Computed values

formula, symmetry, case, method, remark, result
PtRu3, No. 194, -, PBEsol, -, DOS near E_F (about ±0.4 eV) 1.094 states/eV per atom
Ga5PbPdRu5, No. 1, far configuration, r²SCAN, -, cell parameter a 7.482 Å; lattice parameter b 7.469 Å; lattice constant c 7.582 Å; closest separation of the Pb atom pair 4.299 Å
MoPt4, No. 87, -, LDA, doubtful: it includes the strain energy of another functional's geometry, formation energy -0.28 eV per atom
Cs2I4Mg, No. 139, "(100) face, film 5.8 angstroms in thickness", HSE06, -, mean nearest-neighbour distance 3.118 Å; film thickness (nucleus to nucleus) 4.396 Å; shortest nearest-neighbor distance 2.794 Å
HgTe3Zn2, No. 156, "(11-20) face, film 8.8 angstroms in thickness", HSE06@PBE, -, conduction band minimum below the vacuum level 3.61 eV
Ag2AlF7Zn, No. 74, "Ag-site Hg (Hg_Ag) (8-fold site), 1/8 substitution", vdW-DF-C09, doubtful: it includes the strain energy of another functional's geometry, energy of substitution 0.39 eV
ScNiAl, P31m, "Ge substituting for Al, 1 in 9", PBEsol, -, DOS near E_F (about ±0.4 eV) 0.666 states/eV per atom
Ba2Cu4Zn5, No. 12, "(001) face, film 18.7 angstroms in thickness", BLYP, doubtful: it includes the strain energy of another functional's geometry, surface energy γ 0.66 J/m²